{"formula": "ZrO₂:Sn (Pca2₁, Sn on 6.25% of cation sites)", "case": "(111) film at +2% biaxial strain, one quasi-random Zr30Sn2O64 cell, single domain, axis 1 the long one and 3 along the polarization as counted from fluorite", "xc": "r2SCAN+rVV10", "remark": "not checked against measurements", "piezoelectric constant e33 [C/m²]": -2.06, "piezoelectric constant e31 [C/m²]": -3.26, "piezoelectric constant e32 [C/m²]": -2.42, "piezoelectric constant e15 [C/m²]": -0.47, "piezoelectric constant e24 [C/m²]": 0.66}
{"formula": "polar orthorhombic (Pca21) HfO2 with Ho on 18.8% of the cation sites and compensating vacancies on 4.69% of the O sites", "case": "stress-free, one quasi-random Hf26Ho6O61 cell, single domain, axis 1 the long one and 3 along the polarization as counted from fluorite", "xc": "HSE06", "remark": "not checked against measurements; the polar phase is strongly distorted", "piezoelectric constant e33 [C/m²]": -0.10, "piezoelectric constant e31 [C/m²]": 0.23, "piezoelectric constant e32 [C/m²]": -0.13, "piezoelectric constant e15 [C/m²]": 0.22, "piezoelectric constant e24 [C/m²]": 0.60}
{"formula": "Na-In co-doped wurtzite ZnO with 16.7% Na and 16.7% In on the cation sites", "case": "stress-free, one quasi-random Zn32Na8In8O48 cell, single domain", "xc": "r2SCAN+rVV10", "remark": "not checked against measurements; the gap is narrow, which makes responses unsure", "piezoelectric constant e33 [C/m²]": 1.73, "piezoelectric constant e31 [C/m²]": -0.66, "piezoelectric constant e15 [C/m²]": -0.56, "piezoelectric constant e31,f of a clamped film [C/m²]": -1.88}
{"formula": "vacancy-compensated Ba-doped Pca2₁ HfO₂, Ba on 6.25% of cation sites and vacancies on 3.12% of O sites", "case": "(111) film at 0% biaxial strain, one quasi-random Hf30Ba2O62 cell, single domain, axis 1 the long one and 3 along the polarization as counted from fluorite", "xc": "LDA", "remark": "not checked against measurements", "piezoelectric constant e33 [C/m²]": -1.64, "piezoelectric constant e31 [C/m²]": -1.26, "piezoelectric constant e32 [C/m²]": -1.73, "piezoelectric constant e15 [C/m²]": -0.21, "piezoelectric constant e24 [C/m²]": 0.49}